Relaxed structures from a DFT study of a regular Si-Si bond near the interface of SiO2 on relaxed Si0.5Ge0.5(001)

They can include metastable forms and reference structures, such as a clean host or a free molecule. Learned potentials proposed many of the starting structures, and made any amorphous part.

A reaction's end (Ge47H6O72Si89), relaxed in r2SCAN:
214
Lattice="11.1006 0 0 0 11.1006 0 0.0499 0.6202 30.3851" pbc="T T T"
O 10.475 5.536 0.143
H 2.579 8.494 0.121
O 10.944 0.375 0.34
O 3.527 10.995 0.435
Ge 6.638 1.198 0.534
Ge 1.637 7.381 0.548
O 5.391 9.253 0.484
Si 4.7 4.813 0.696
Si 6.618 6.319 0.744
Si 0.955 1.489 0.801
Si 9.906 10.3 0.826
Si 9.536 4.46 0.918
Si 5.873 8.324 1.747
Si 2.704 0.339 1.82
Ge 5.613 2.959 1.925
Si 2.853 5.775 1.879
Ge 0.048 8.586 1.974
Si 8.219 0.192 2.063
Ge 10.98 3.048 2.122
Si 8.196 5.662 2.325
Ge 4.24 7.199 3.244
Ge 4.12 1.602 3.294
Si 1.462 4.405 3.31
Si 6.989 9.762 3.331
Si 1.521 9.913 3.306
Ge 9.706 7.185 3.387
Ge 9.598 1.588 3.473
Si 6.932 4.184 3.554
Ge 0.038 0.141 4.71
Ge 5.527 0.096 4.656
Si 2.786 3.009 4.714
Ge 0.034 5.73 4.729
Ge 5.512 5.692 4.749
Si 2.854 8.549 4.703
Si 8.364 8.54 4.801
Si 8.322 2.937 4.933
Ge 1.431 1.582 6.104
Si 4.115 4.346 6.15
Ge 1.463 7.14 6.101
Ge 6.984 7.091 6.128
Si 4.156 9.894 6.125
Ge 6.931 1.473 6.164
Si 9.734 4.362 6.166
Si 9.734 9.899 6.15
Si 2.788 0.155 7.5
Ge 0.037 2.983 7.527
Ge 5.547 2.963 7.516
Si 2.766 5.706 7.521
Si 8.345 5.699 7.53
Ge 0.044 8.534 7.525
Ge 5.575 8.536 7.505
Si 8.347 11.221 7.537
Ge 4.136 1.557 8.914
Ge 9.711 1.555 8.9
Si 1.429 4.343 8.918
Si 6.988 4.319 8.902
Ge 4.151 7.115 8.887
Ge 9.703 7.114 8.909
Si 1.449 9.897 8.917
Si 6.984 9.878 8.913
Si 2.794 2.986 10.292
Si 8.36 2.964 10.284
Ge 5.56 5.691 10.272
Ge 11.1 5.677 10.298
Si 2.805 8.517 10.293
Si 8.325 8.522 10.286
Ge 0.032 11.253 10.309
Ge 5.582 11.254 10.299
Si 9.686 9.877 11.649
Ge 1.452 1.595 11.706
Ge 7.008 1.581 11.699
Si 4.152 4.34 11.672
Si 9.699 4.307 11.693
Ge 1.438 7.076 11.671
Ge 6.964 7.107 11.677
Si 4.176 9.879 11.669
Si 8.315 5.671 13.036
Ge 11.073 8.482 12.996
Si 2.848 11.262 13.038
Ge 0.034 3.003 13.123
Ge 5.602 3.047 13.065
Si 2.774 5.645 13.085
Ge 5.543 8.506 13.089
Si 8.37 11.24 13.065
Si 1.393 9.882 14.274
Ge 4.262 1.578 14.432
Ge 9.712 7.002 14.415
Si 7.03 9.842 14.422
Ge 9.707 1.574 14.48
Si 6.94 4.446 14.516
Ge 4.077 7.086 14.47
Si 1.458 4.317 14.575
Si 2.626 8.517 15.728
Si 8.322 3.033 15.807
Si 8.39 8.459 15.774
Ge 0.082 11.213 15.779
Ge 5.717 11.237 15.821
Si 2.829 2.861 15.904
Ge 0.054 5.74 15.969
Ge 5.515 5.834 15.965
Ge 3.749 10.248 16.868
Si 2.01 0.84 16.98
Si 10.193 9.405 16.962
Si 0.837 7.754 17.093
Si 7.14 1.559 17.16
Ge 9.815 4.159 17.331
Si 4.226 4.256 17.252
Si 6.955 7.314 17.265
H 10.805 3.088 17.81
O 8.376 0.926 18.075
O 7.626 6.2 18.237
O 6.377 8.47 18.296
H 3.934 9.864 18.329
Si 5.499 2.625 18.418
O 3.27 5.067 18.364
O 9.799 9.838 18.509
O 1.827 0.728 18.642
O 1.06 7.65 18.742
O 4.326 1.546 18.823
Si 8.795 5.46 19.068
Si 8.913 11 19.204
O 0.862 5.178 19.512
Si 2.889 1.538 19.564
O 2.22 2.991 19.623
Si 2.347 4.572 19.605
O 9.829 6.606 19.596
O 6.184 3.083 19.817
Si 0.329 6.678 19.811
Si 6.547 9.096 19.782
O 7.582 10.331 19.848
O 9.843 0.665 20.307
O 5.101 9.613 20.329
O 8.107 4.769 20.372
O 7.068 7.96 20.834
Si 6.667 4.203 20.86
O 5.538 5.361 20.875
O 2.949 4.996 21.034
O 3.161 1.015 21.053
O 3.879 7.407 21.078
O 0.676 7.121 21.32
Si 4.174 5.888 21.547
Si 4.312 8.889 21.555
Si 10.408 11.39 21.788
O 3.013 9.711 22.025
O 9.931 9.866 22
O 0.909 11.409 22.049
Si 2.508 11.242 22.234
O 6.804 3.478 22.287
Si 6.841 7.935 22.44
O 5.421 8.683 22.744
O 9.727 1.254 22.882
Si 0.532 6.86 22.903
O 6.859 6.417 22.98
O 4.2 5.766 23.159
O 8.006 8.668 23.239
O 11.002 5.415 23.252
Si 9.543 9.077 23.344
O 1.953 7.007 23.639
O 10.606 7.906 23.553
O 3.061 0.616 23.677
Si 6.49 3.06 23.811
O 5.095 2.272 23.95
Si 9.22 1.955 24.242
O 9.765 3.448 24.24
O 7.61 2.004 24.293
Si 3.221 6.304 24.334
Si 10.095 4.976 24.517
Si 7.151 5.92 24.5
O 9.593 9.987 24.641
Si 3.996 1.396 24.747
O 6.516 4.436 24.69
O 8.748 5.849 24.672
O 3.955 7.427 25.225
O 2.825 5.052 25.259
O 3.046 2.443 25.522
O 6.545 7.026 25.524
O 9.746 1.236 25.592
O 10.904 5.135 25.902
Si 10.128 10.799 25.887
O 4.677 11.51 25.854
O 0.635 10.642 26.033
Si 3.166 3.856 26.278
Si 5.192 7.566 26.256
O 5.228 9.102 26.776
O 4.614 4.028 26.974
Si 4.485 10.51 27.131
O 9.443 10.211 27.231
O 2.889 10.3 27.333
Si 1.415 10.916 27.431
O 2.133 3.875 27.495
Si 10.625 5.076 27.486
O 4.969 6.574 27.512
O 1.338 1.395 27.707
O 9.119 5.587 27.822
O 10.795 3.552 28.056
Si 5.182 5.069 28.069
O 6.737 4.673 28.239
O 0.586 6.085 28.196
Si 1.16 2.88 28.288
Si 10.129 9.698 28.603
O 0.591 10.168 28.608
O 5.021 11.117 28.554
O 10.176 8.104 28.79
Si 7.983 5.399 28.956
H 4.281 7.797 29.082
Si 0.169 7.068 29.421
O 4.441 4.994 29.509
O 7.419 6.787 29.627
H 4.351 8.308 29.613
H 7.427 2.328 29.692
O 1.561 2.86 29.846
O 9.3 10.343 29.825
O 8.596 4.453 30.139
Si 5.054 11.295 30.191

A reaction's end (Ge47H6O72Si89), relaxed in r2SCAN:
214
Lattice="11.1006 0 0 0 11.1006 0 0.0499 0.6202 30.3851" pbc="T T T"
H 2.753 8.34 0.049
O 10.555 5.513 0.108
O 10.896 0.373 0.326
O 3.484 11.067 0.395
Ge 6.63 1.153 0.515
Si 6.801 6.636 0.471
Ge 1.679 7.349 0.486
O 5.264 9.273 0.528
Si 0.916 1.472 0.803
Si 4.393 4.519 0.806
Si 9.904 10.255 0.814
Si 9.578 4.453 0.866
H 5.535 5.489 1.17
Si 2.664 0.324 1.808
Si 5.883 8.399 1.776
Si 2.732 5.749 1.935
Ge 0.076 8.558 1.935
Si 8.209 0.161 2.046
Ge 5.57 2.821 1.959
Ge 10.958 3.035 2.122
Si 8.152 5.655 2.171
Ge 4.218 7.19 3.208
Ge 4.058 1.542 3.339
Ge 9.656 7.16 3.313
Si 1.501 9.894 3.297
Si 1.383 4.387 3.363
Si 6.946 9.809 3.371
Ge 9.562 1.582 3.454
Si 6.891 4.21 3.468
Ge 5.487 0.098 4.711
Ge 11.106 0.134 4.691
Si 2.748 3 4.729
Ge 5.48 5.692 4.711
Ge 11.056 5.734 4.735
Si 2.829 8.535 4.691
Si 8.343 8.53 4.765
Si 8.271 2.958 4.878
Ge 1.395 1.565 6.105
Si 4.095 4.348 6.136
Ge 1.419 7.14 6.086
Ge 6.959 7.083 6.1
Si 4.118 9.869 6.141
Si 9.704 9.889 6.13
Ge 6.901 1.506 6.158
Si 9.676 4.353 6.159
Ge 5.517 2.975 7.521
Ge 11.097 2.976 7.514
Si 2.733 5.705 7.502
Si 8.303 5.696 7.526
Ge 0.013 8.534 7.519
Ge 5.553 8.518 7.5
Si 2.755 11.243 7.505
Si 8.319 11.227 7.512
Ge 9.679 1.548 8.895
Ge 4.106 1.555 8.908
Si 1.397 4.34 8.902
Si 6.953 4.325 8.909
Ge 4.12 7.106 8.88
Ge 9.671 7.112 8.899
Si 1.415 9.892 8.92
Si 6.958 9.88 8.896
Si 2.764 2.987 10.283
Si 8.331 2.962 10.279
Ge 5.526 5.691 10.277
Ge 11.074 5.676 10.288
Si 2.779 8.514 10.289
Si 8.298 8.525 10.276
Ge 5.557 11.253 10.289
Ge 11.102 11.252 10.308
Si 9.658 9.875 11.647
Ge 1.426 1.596 11.7
Ge 6.982 1.58 11.696
Si 4.122 4.337 11.673
Si 9.675 4.306 11.687
Ge 1.412 7.073 11.668
Ge 6.938 7.111 11.671
Si 4.152 9.878 11.662
Si 8.291 5.672 13.029
Ge 11.049 8.482 12.995
Si 2.826 11.265 13.031
Ge 5.578 3.047 13.066
Ge 11.112 3.004 13.119
Si 2.751 5.645 13.086
Ge 5.52 8.51 13.087
Si 8.346 11.241 13.065
Si 1.374 9.886 14.27
Ge 4.239 1.578 14.433
Ge 9.686 7.001 14.412
Si 7.006 9.845 14.423
Ge 9.688 1.575 14.479
Si 6.922 4.447 14.515
Ge 4.059 7.086 14.469
Si 1.436 4.316 14.573
Si 2.611 8.523 15.722
Si 8.307 3.035 15.81
Si 8.368 8.462 15.773
Ge 0.068 11.217 15.78
Ge 5.696 11.241 15.824
Si 2.809 2.864 15.907
Ge 0.036 5.741 15.964
Ge 5.501 5.839 15.968
Ge 3.731 10.249 16.875
Si 1.993 0.845 16.99
Si 10.177 9.404 16.953
Si 0.823 7.756 17.083
Si 7.126 1.558 17.164
Ge 9.809 4.158 17.33
Si 4.214 4.257 17.252
Si 6.944 7.316 17.278
H 10.804 3.088 17.803
O 8.36 0.916 18.075
O 7.631 6.196 18.231
O 6.374 8.454 18.331
H 3.921 9.859 18.334
Si 5.489 2.629 18.421
O 3.271 5.071 18.374
O 9.787 9.829 18.503
O 1.816 0.742 18.653
O 1.056 7.657 18.73
O 4.319 1.55 18.831
Si 8.801 5.462 19.068
Si 8.906 10.993 19.201
O 0.869 5.192 19.532
Si 2.882 1.546 19.575
O 2.221 3.002 19.643
Si 2.353 4.583 19.621
O 9.832 6.611 19.598
O 6.17 3.103 19.817
Si 0.332 6.695 19.813
Si 6.551 9.087 19.814
O 7.585 10.323 19.862
O 9.849 0.659 20.294
O 8.111 4.773 20.371
O 5.107 9.613 20.358
Si 6.676 4.206 20.866
O 5.552 5.369 20.916
O 7.073 7.963 20.88
O 2.962 5.01 21.046
O 3.157 1.019 21.063
O 3.894 7.417 21.129
O 0.687 7.164 21.313
Si 4.184 5.893 21.582
Si 4.324 8.903 21.596
Si 10.408 11.383 21.775
O 9.908 9.866 21.995
O 0.908 11.389 22.042
O 3.031 9.729 22.071
O 6.841 3.468 22.282
Si 2.506 11.257 22.253
Si 6.845 7.944 22.488
O 5.435 8.712 22.785
O 9.742 1.259 22.864
Si 0.538 6.884 22.894
O 6.832 6.434 23.047
O 10.974 5.444 23.196
O 4.195 5.757 23.193
O 8.02 8.66 23.288
Si 9.553 9.091 23.357
O 1.954 7.006 23.645
O 10.631 7.935 23.566
O 3.028 0.667 23.697
Si 6.519 3.036 23.8
O 5.122 2.246 23.908
Si 9.235 1.959 24.223
O 9.731 3.468 24.178
O 7.625 1.968 24.288
Si 3.224 6.329 24.36
Si 10.094 4.985 24.474
Si 7.149 5.9 24.55
O 9.62 10.025 24.636
Si 4.011 1.423 24.743
O 6.547 4.398 24.696
O 8.754 5.861 24.693
O 3.968 7.464 25.232
O 2.831 5.105 25.32
O 3.138 2.517 25.537
O 9.796 1.271 25.577
O 6.518 6.941 25.63
O 10.971 5.098 25.821
O 4.674 11.527 25.849
Si 10.164 10.831 25.883
O 0.668 10.663 26.033
Si 3.239 3.914 26.319
Si 5.175 7.584 26.304
O 5.29 9.137 26.757
O 4.684 4.159 27.006
Si 4.501 10.513 27.116
O 9.481 10.24 27.228
O 2.916 10.231 27.306
Si 10.688 5.01 27.403
Si 1.466 10.904 27.426
O 2.235 3.872 27.559
O 4.852 6.704 27.625
O 1.488 1.381 27.705
O 9.167 5.486 27.693
O 10.868 3.483 27.956
O 0.628 6.016 28.145
Si 5.148 5.202 28.155
Si 1.231 2.855 28.281
O 6.712 4.902 28.368
O 5.006 11.125 28.549
Si 10.178 9.68 28.577
O 0.624 10.201 28.616
O 10.292 8.081 28.674
Si 8.114 5.467 28.913
Si 0.231 7.024 29.354
O 4.359 5.001 29.562
O 7.892 6.941 29.567
H 7.381 2.386 29.699
O 9.322 10.252 29.819
O 1.535 2.853 29.86
H 5.651 7.404 29.968
O 8.682 4.442 30.056
Si 5.007 11.3 30.183

A reaction's end (Ge47H6O72Si89), relaxed in HSE06:
214
Lattice="11.1006 0 0 0 11.1006 0 0.0499 0.6202 30.3851" pbc="T T T"
H 2.575 8.481 0.121
O 10.445 5.561 0.159
O 10.937 0.366 0.364
Ge 6.637 1.192 0.537
O 5.399 9.245 0.484
O 3.535 10.979 0.456
Ge 1.632 7.372 0.559
Si 4.699 4.817 0.718
Si 0.952 1.48 0.796
Si 6.617 6.315 0.771
Si 9.905 10.288 0.842
Si 9.53 4.467 0.932
Si 2.702 0.337 1.825
Si 5.871 8.324 1.755
Ge 5.614 2.954 1.931
Si 2.851 5.775 1.895
Ge 0.049 8.58 1.99
Si 8.215 0.187 2.069
Ge 10.987 3.05 2.12
Si 8.194 5.656 2.347
Ge 4.237 7.205 3.25
Ge 4.115 1.604 3.3
Si 1.463 4.403 3.32
Si 6.988 9.759 3.337
Si 1.521 9.915 3.313
Ge 9.703 7.185 3.401
Ge 9.597 1.59 3.471
Si 6.927 4.176 3.564
Ge 0.035 0.143 4.711
Ge 5.525 0.095 4.656
Si 2.785 3.01 4.721
Ge 0.032 5.727 4.736
Ge 5.509 5.693 4.75
Si 2.854 8.554 4.708
Si 8.36 8.542 4.81
Si 8.323 2.934 4.938
Ge 1.429 1.581 6.107
Ge 1.463 7.141 6.104
Ge 6.982 7.089 6.131
Si 4.154 9.897 6.13
Ge 6.93 1.469 6.165
Si 4.112 4.349 6.153
Si 9.731 4.361 6.17
Si 9.731 9.903 6.152
Si 2.787 0.155 7.502
Ge 0.036 2.984 7.528
Ge 5.546 2.965 7.514
Si 2.765 5.707 7.523
Si 8.344 5.698 7.532
Ge 0.042 8.537 7.525
Ge 5.573 8.537 7.505
Si 8.347 11.221 7.539
Ge 4.134 1.56 8.914
Ge 9.709 1.556 8.901
Si 1.429 4.344 8.918
Si 6.987 4.32 8.901
Ge 4.148 7.117 8.887
Ge 9.7 7.117 8.909
Si 1.449 9.899 8.916
Si 6.984 9.878 8.912
Si 2.792 2.99 10.29
Si 8.358 2.967 10.281
Ge 5.559 5.693 10.269
Ge 11.099 5.679 10.295
Si 2.803 8.521 10.291
Si 8.322 8.524 10.285
Ge 0.033 11.255 10.307
Ge 5.582 11.256 10.295
Si 9.684 9.88 11.643
Ge 1.452 1.597 11.705
Ge 7.007 1.584 11.694
Si 4.149 4.344 11.668
Si 9.696 4.311 11.688
Ge 1.438 7.079 11.668
Ge 6.962 7.109 11.676
Si 4.173 9.882 11.664
Si 8.315 5.672 13.031
Ge 11.07 8.485 12.991
Si 2.849 11.263 13.034
Ge 0.031 3.009 13.116
Ge 5.601 3.051 13.057
Si 2.774 5.648 13.08
Ge 5.538 8.51 13.087
Si 8.37 11.242 13.056
Si 1.394 9.884 14.268
Ge 4.26 1.581 14.424
Ge 9.709 7.007 14.409
Si 7.03 9.848 14.412
Ge 9.703 1.578 14.471
Si 6.941 4.447 14.508
Ge 4.071 7.091 14.47
Si 1.455 4.325 14.565
Si 2.617 8.522 15.727
Si 8.321 3.035 15.8
Si 8.387 8.466 15.764
Ge 0.085 11.219 15.762
Ge 5.718 11.244 15.81
Si 2.825 2.867 15.887
Ge 0.05 5.745 15.959
Ge 5.518 5.835 15.955
Si 10.19 9.416 16.947
Ge 3.748 10.258 16.855
Si 2.012 0.851 16.962
Si 0.824 7.76 17.09
Si 7.136 1.566 17.157
Si 4.221 4.255 17.234
Ge 9.823 4.155 17.318
Si 6.96 7.314 17.256
H 10.813 3.081 17.793
O 8.358 0.94 18.087
O 7.649 6.2 18.209
O 3.272 5.065 18.347
O 6.38 8.457 18.294
H 3.935 9.876 18.317
Si 5.485 2.628 18.402
O 9.795 9.861 18.487
O 1.821 0.749 18.622
O 1.035 7.65 18.738
O 4.316 1.546 18.795
Si 8.797 5.448 19.055
Si 8.907 11.006 19.2
Si 2.886 1.545 19.546
O 0.87 5.18 19.5
O 2.23 3 19.619
Si 2.355 4.579 19.592
O 9.826 6.582 19.607
O 6.145 3.093 19.806
Si 0.324 6.67 19.811
Si 6.548 9.089 19.775
O 7.586 10.319 19.837
O 9.836 0.661 20.311
O 8.09 4.749 20.342
O 5.102 9.61 20.313
Si 6.655 4.196 20.849
O 7.062 7.963 20.834
O 5.539 5.362 20.894
O 3.161 1.02 21.033
O 2.956 5.011 21.015
O 3.89 7.417 21.088
O 0.669 7.105 21.322
Si 4.319 8.903 21.549
Si 4.174 5.897 21.55
Si 10.416 11.402 21.787
O 3.024 9.728 22.016
O 9.945 9.883 22.021
O 0.918 11.422 22.032
Si 2.514 11.256 22.221
O 6.807 3.463 22.268
Si 6.838 7.951 22.439
O 5.427 8.713 22.737
O 9.75 1.271 22.882
Si 0.522 6.859 22.906
O 6.844 6.44 22.99
O 4.176 5.77 23.16
O 8.008 8.681 23.224
O 10.991 5.42 23.265
Si 9.542 9.083 23.349
O 10.598 7.908 23.547
O 1.938 7.008 23.649
O 3.063 0.633 23.664
Si 6.499 3.053 23.793
O 5.119 2.244 23.937
Si 9.238 1.959 24.244
O 7.631 2.018 24.281
O 9.796 3.444 24.268
Si 3.205 6.305 24.34
Si 10.088 4.98 24.53
Si 7.135 5.918 24.497
Si 4.007 1.394 24.739
O 6.502 4.431 24.663
O 8.728 5.832 24.668
O 9.573 9.968 24.661
O 3.948 7.418 25.235
O 2.816 5.053 25.263
O 3.079 2.456 25.513
O 6.53 7.01 25.534
O 9.744 1.223 25.589
O 10.881 5.165 25.917
Si 10.117 10.789 25.895
O 4.669 11.503 25.851
O 0.621 10.619 26.034
Si 3.168 3.862 26.281
Si 5.183 7.563 26.265
O 5.218 9.102 26.775
O 4.604 4.053 26.993
Si 4.476 10.508 27.13
O 9.436 10.22 27.248
O 2.882 10.299 27.326
Si 1.407 10.909 27.422
O 2.125 3.86 27.486
Si 10.611 5.073 27.499
O 4.968 6.589 27.533
O 1.326 1.389 27.678
O 9.109 5.579 27.848
O 10.787 3.542 28.04
Si 5.174 5.085 28.091
O 0.574 6.065 28.224
Si 1.147 2.866 28.271
O 6.726 4.681 28.265
Si 10.131 9.7 28.609
O 0.59 10.175 28.609
O 5.007 11.11 28.557
O 10.188 8.106 28.776
Si 7.975 5.398 28.982
H 4.277 7.762 29.135
Si 0.157 7.065 29.431
O 4.437 5.012 29.531
H 7.427 2.326 29.694
O 7.416 6.782 29.657
H 4.349 8.277 29.664
O 1.543 2.832 29.828
O 9.308 10.327 29.84
O 8.59 4.452 30.16
Si 5.052 11.284 30.195

A reaction's end (Ge47H6O72Si89), relaxed in HSE06:
214
Lattice="11.1006 0 0 0 11.1006 0 0.0499 0.6202 30.3851" pbc="T T T"
O 10.561 5.524 0.128
H 2.765 8.326 0.089
O 10.888 0.355 0.358
O 3.504 11.028 0.429
Ge 6.629 1.145 0.522
Si 6.847 6.627 0.492
Ge 1.68 7.343 0.518
O 5.297 9.244 0.495
Si 0.916 1.452 0.799
Si 9.901 10.237 0.834
Si 4.399 4.538 0.853
Si 9.587 4.456 0.873
H 5.469 5.523 1.319
Si 2.663 0.312 1.817
Si 5.887 8.383 1.765
Ge 5.565 2.809 1.969
Si 2.712 5.736 1.965
Ge 0.072 8.546 1.96
Si 8.203 0.149 2.054
Ge 10.964 3.025 2.121
Si 8.151 5.63 2.192
Ge 4.213 7.187 3.209
Ge 4.049 1.537 3.35
Ge 9.647 7.15 3.329
Si 1.5 9.892 3.31
Si 1.371 4.377 3.384
Si 6.939 9.796 3.369
Ge 9.559 1.576 3.454
Si 6.883 4.189 3.48
Ge 11.103 0.131 4.696
Si 2.743 2.995 4.742
Ge 5.479 5.688 4.711
Ge 11.045 5.725 4.75
Si 2.833 8.534 4.696
Ge 5.48 11.186 4.71
Si 8.335 8.525 4.772
Si 8.272 2.95 4.886
Ge 1.391 1.559 6.114
Si 4.092 4.347 6.139
Ge 1.42 7.135 6.088
Ge 6.955 7.075 6.106
Si 4.114 9.866 6.149
Si 9.7 9.886 6.132
Ge 6.898 1.494 6.158
Si 9.669 4.346 6.171
Ge 5.515 2.971 7.518
Ge 11.095 2.973 7.521
Si 2.732 5.702 7.505
Si 8.299 5.691 7.533
Ge 5.55 8.514 7.504
Ge 11.111 8.532 7.519
Si 2.753 11.239 7.511
Si 8.317 11.22 7.515
Ge 9.675 1.545 8.898
Ge 4.104 1.555 8.91
Si 1.398 4.338 8.904
Si 6.95 4.321 8.911
Ge 4.115 7.104 8.884
Ge 9.669 7.11 8.901
Si 1.413 9.889 8.922
Si 6.957 9.876 8.897
Si 2.762 2.988 10.284
Si 8.329 2.962 10.279
Ge 5.524 5.69 10.278
Ge 11.074 5.676 10.288
Si 2.776 8.514 10.29
Si 8.296 8.524 10.277
Ge 5.557 11.252 10.288
Ge 11.102 11.251 10.309
Si 9.656 9.875 11.646
Ge 1.425 1.595 11.701
Ge 6.98 1.579 11.695
Si 4.119 4.338 11.672
Si 9.672 4.307 11.684
Ge 1.411 7.073 11.669
Ge 6.935 7.11 11.673
Si 4.149 9.879 11.66
Si 8.291 5.671 13.027
Ge 11.047 8.484 12.994
Si 2.828 11.264 13.029
Ge 5.577 3.048 13.061
Ge 11.109 3.008 13.116
Si 2.751 5.645 13.084
Ge 5.515 8.512 13.086
Si 8.346 11.241 13.059
Si 1.375 9.887 14.266
Ge 4.237 1.579 14.428
Ge 9.683 7.006 14.41
Si 7.006 9.85 14.416
Ge 9.684 1.576 14.474
Si 6.923 4.447 14.51
Ge 4.054 7.09 14.471
Si 1.434 4.322 14.567
Si 2.602 8.527 15.723
Si 8.306 3.035 15.807
Si 8.364 8.47 15.766
Ge 0.072 11.223 15.767
Ge 5.697 11.247 15.818
Si 2.807 2.869 15.893
Ge 0.032 5.746 15.956
Ge 5.505 5.84 15.96
Si 10.175 9.415 16.942
Ge 3.729 10.258 16.866
Si 1.997 0.856 16.977
Si 0.811 7.762 17.082
Si 7.122 1.566 17.165
Si 4.21 4.257 17.237
Ge 9.817 4.155 17.32
Si 6.948 7.318 17.27
H 10.811 3.082 17.79
O 8.341 0.931 18.093
O 7.657 6.201 18.205
O 6.372 8.443 18.328
H 3.919 9.867 18.326
Si 5.476 2.635 18.41
O 3.273 5.071 18.356
O 9.783 9.853 18.485
O 1.812 0.764 18.637
O 1.033 7.658 18.728
O 4.309 1.551 18.808
Si 8.804 5.455 19.057
Si 8.899 10.998 19.203
O 0.878 5.196 19.518
Si 2.881 1.556 19.562
O 2.232 3.014 19.64
Si 2.362 4.593 19.609
O 9.831 6.59 19.612
O 6.131 3.117 19.811
Si 0.33 6.688 19.814
Si 6.545 9.082 19.807
O 7.586 10.309 19.855
O 9.836 0.655 20.305
O 8.094 4.76 20.342
O 5.102 9.614 20.342
Si 6.665 4.204 20.858
O 5.554 5.373 20.943
O 7.057 7.964 20.88
O 3.159 1.031 21.048
O 2.97 5.03 21.027
O 3.903 7.432 21.15
O 0.687 7.147 21.316
Si 4.182 5.905 21.59
Si 4.329 8.924 21.595
Si 10.416 11.395 21.781
O 9.944 9.876 22.016
O 0.916 11.42 22.033
O 3.04 9.756 22.069
Si 2.511 11.282 22.246
O 6.854 3.46 22.266
Si 6.838 7.967 22.487
O 5.441 8.753 22.78
O 9.749 1.262 22.875
Si 0.529 6.875 22.897
O 6.815 6.466 23.064
O 10.962 5.438 23.197
O 4.167 5.759 23.198
O 8.022 8.684 23.262
Si 9.557 9.091 23.358
O 10.614 7.92 23.558
O 3.026 0.698 23.69
O 1.934 7 23.667
Si 6.527 3.037 23.784
O 5.153 2.211 23.883
Si 9.258 1.958 24.239
O 9.806 3.446 24.229
O 7.652 2.006 24.295
Si 3.213 6.332 24.374
Si 10.098 4.983 24.485
Si 7.13 5.899 24.55
Si 4.03 1.429 24.735
O 6.51 4.403 24.669
O 8.731 5.818 24.684
O 9.606 9.992 24.658
O 3.968 7.465 25.238
O 2.843 5.115 25.347
O 3.201 2.546 25.536
O 9.786 1.24 25.587
O 6.51 6.93 25.644
O 10.969 5.156 25.828
O 4.672 11.523 25.842
Si 10.154 10.805 25.895
O 0.657 10.629 26.034
Si 3.267 3.929 26.342
Si 5.172 7.59 26.311
O 5.289 9.144 26.75
O 4.693 4.194 27.052
Si 4.498 10.517 27.112
O 9.48 10.228 27.247
O 2.914 10.237 27.299
Si 10.699 5.027 27.407
Si 1.462 10.898 27.414
O 2.25 3.854 27.567
O 4.851 6.736 27.647
O 1.47 1.38 27.657
O 9.183 5.506 27.708
O 10.874 3.491 27.925
Si 5.158 5.243 28.194
O 0.645 6.005 28.172
Si 1.225 2.843 28.259
O 6.725 4.957 28.387
O 4.995 11.126 28.547
Si 10.192 9.676 28.589
O 0.629 10.217 28.62
O 10.33 8.082 28.673
Si 8.134 5.502 28.927
Si 0.247 7.021 29.371
O 4.385 5.043 29.606
O 7.943 6.978 29.588
H 7.384 2.39 29.711
O 1.512 2.81 29.838
O 9.336 10.23 29.836
H 5.676 7.253 30.021
O 8.688 4.461 30.06
Si 5.014 11.281 30.183
